Calculated properties

crystal, system, theory, remark, result
"amorphous multicomponent oxide with In, Ga and Zn cations in a mole ratio of 3:2:1", "O atom (bonded to 2 In, 1 Ga and 1 Zn; 3.68 Å from the defect) at an O vacancy holding two H (charge +2; as one H on metal and a hydroxyl; the missing O was bonded to 2 In and 2 Ga; nearest metals Ga at 1.7 Å, In at 2.3 Å, In at 2.4 Å, Ga at 2.6 Å and In at 3.5 Å)", r2SCAN meta-GGA, such values missed their lab check; a learned potential made the glass, ¹⁷O quadrupolar coupling constant C_Q -2.19 MHz; quadrupolar asymmetry parameter η_Q 0.73
a-In2O3:O_i, site mean, HISS, a learned potential made the glass; not checked against measurements; it may sooner change its charge at most sites; a lower hop is often missed, "lowest single-hop barrier (charge -2, the spare oxide ion moves on) 0.89 eV; lowest single-hop barrier (charge 0, the O-O bond passes to another pair of O) 1.69 eV"